Simulation summary

According to r2SCAN+rVV10, the P6₃/mmc InSe (0001)/F4̄3m BN (110) interface has a work of separation per unit area of 0.339 J m-2, a shortest distance across the interface of 3.17 angstrom and a potential step due to the interface dipole of -0.148 eV.